First-principles data

compound, symmetry, case, functional, result
Co2AgSn4, No. 166, "(10-11) surface plane, 10.7 Å thick", r2SCAN meta-GGA, average nearest-neighbor distance 2.584 Å; slab thickness between the outermost nuclei 9.425 Å; min. internuclear distance 2.506 Å
Ag4Cu, No. 63, "(001) surface plane, 6.0 Å thick", r2SCAN meta-GGA, average nearest-neighbor distance 2.727 Å; slab thickness between the outermost nuclei 4.090 Å; min. internuclear distance 2.547 Å
Cd4HgS5, Imm2, "(100) surface, 8.3 Å film", HSE06 hybrid DFT, average nearest-neighbor distance 2.487 Å; slab thickness between the outermost nuclei 6.652 Å; min. internuclear distance 2.466 Å
ZrPdIn2, No. 63, "(110) surface plane, 8.1 Å thick", r2SCAN meta-GGA, average nearest-neighbor distance 2.674 Å; slab thickness between the outermost nuclei 6.626 Å; min. internuclear distance 2.633 Å
PdCuSn2, P-3m1, "(11-20) surface, 6.1 Å film", r2SCAN meta-GGA, average nearest-neighbor distance 2.624 Å; slab thickness between the outermost nuclei 3.892 Å; min. internuclear distance 2.604 Å
Au13Cu2, P-1, "(110) surface, 7.9 Å film", r2SCAN meta-GGA, average nearest-neighbor distance 2.702 Å; slab thickness between the outermost nuclei 6.878 Å; min. internuclear distance 2.616 Å
BaRh2Sb, R-3m, "(11-20) surface, 6.7 Å film", r2SCAN meta-GGA, average nearest-neighbor distance 2.741 Å; slab thickness between the outermost nuclei 4.657 Å; min. internuclear distance 2.550 Å
NiF3, No. 148, "(11-20) surface plane, 12.0 Å thick", GGA-PBEsol, average nearest-neighbor distance 1.821 Å; slab thickness between the outermost nuclei 11.71 Å; min. internuclear distance 1.719 Å
Zr3TaTe8, No. 166, "two-dimensional structure, 1 ML", r2SCAN+D3(BJ), average nearest-neighbor distance 2.853 Å; thickness excluding van der Waals radii 3.631 Å; lattice constant a 7.811 Å
MgHfAs2, No. 160, "(11-20) surface plane, 9.5 Å thick", r2SCAN meta-GGA, average nearest-neighbor distance 2.631 Å; slab thickness between the outermost nuclei 8.177 Å; min. internuclear distance 2.557 Å
BaPd2P4, No. 139, "(100) surface plane, 10.2 Å thick", r2SCAN meta-GGA, average nearest-neighbor distance 2.387 Å; slab thickness between the outermost nuclei 10.06 Å; min. internuclear distance 2.175 Å
YZn2Ga, -, "thin (10-10)-oriented layer, film thickness ~7 Å, plane indexed on the ordered lattice, Dy replacing the outermost Y atoms", GGA-PBEsol, average nearest-neighbor distance 2.681 Å; thickness excluding van der Waals radii 6.051 Å; nearest-neighbour distance from a substitution site to the rest of the slab 2.874 Å
Pt2Pd7, No. 162, "(11-20) surface plane, 9.5 Å thick", r2SCAN meta-GGA, average nearest-neighbor distance 2.688 Å; slab thickness between the outermost nuclei 8.545 Å; min. internuclear distance 2.678 Å
W5Ag, No. 65, "(100) surface plane, 9.1 Å thick", r2SCAN meta-GGA, average nearest-neighbor distance 2.625 Å; slab thickness between the outermost nuclei 7.661 Å; min. internuclear distance 2.550 Å
Ba2Mg2ScBi4, C2/m, "(001) surface, 7.2 Å film", r2SCAN meta-GGA, average nearest-neighbor distance 3.051 Å; slab thickness between the outermost nuclei 5.355 Å; min. internuclear distance 2.875 Å
MoPt6Ni5, No. 71, "(001) surface plane, 11.4 Å thick", GGA-PBEsol, average nearest-neighbor distance 2.566 Å; slab thickness between the outermost nuclei 9.437 Å; min. internuclear distance 2.523 Å
Ru3Rh, No. 44, "(100) surface plane, 5.4 Å thick", r2SCAN meta-GGA, average nearest-neighbor distance 2.520 Å; slab thickness between the outermost nuclei 4.057 Å; min. internuclear distance 2.480 Å
CdSbI, No. 11, "two-dimensional structure, 2 ML", rVV10, average nearest-neighbor distance 2.856 Å; thickness excluding van der Waals radii 19.05 Å; mean interlayer spacing ⟨d⟩ 10.71 Å
W7Ag, Cmmm, "(100) surface, 4.7 Å film", r2SCAN meta-GGA, average nearest-neighbor distance 2.582 Å; slab thickness between the outermost nuclei 3.934 Å; min. internuclear distance 2.466 Å
CuBO2, No. 122, "(110) surface plane, 12.2 Å thick", HSE06 hybrid DFT, average nearest-neighbor distance 1.600 Å; slab thickness between the outermost nuclei 11.54 Å; min. internuclear distance 1.329 Å
K4InBr5, I4/m, "(001) surface, 9.8 Å film", HSE06 hybrid DFT, average nearest-neighbor distance 3.292 Å; slab thickness between the outermost nuclei 6.729 Å; min. internuclear distance 3.248 Å
Co2AlGe2, No. 164, "(0001) surface plane, 4.7 Å thick", r2SCAN meta-GGA, average nearest-neighbor distance 2.383 Å; slab thickness between the outermost nuclei 3.167 Å; min. internuclear distance 2.367 Å
Pt5NiGe4, No. 38, "(010) surface plane, 5.2 Å thick", r2SCAN meta-GGA, average nearest-neighbor distance 2.445 Å; slab thickness between the outermost nuclei 3.412 Å; min. internuclear distance 2.359 Å
V2MoMn, -, "thin (110)-oriented layer, thickness ≈ 8 Å, Fe substituted for the outermost Mn", GGA-PBEsol, average nearest-neighbor distance 2.457 Å; thickness excluding van der Waals radii 6.196 Å; nearest-neighbour distance from a substitution site to the rest of the slab 2.391 Å